DFT results

Crystal  Symmetry  Theory  Theoretical E<sub>g</sub> [eV]
CoO  Cmc2<sub>1</sub>  AM05  0.00
Al<sub>2</sub>Ga<sub>3</sub>N<sub>4</sub>Sb  R3m  HSE06 hybrid DFT  0.00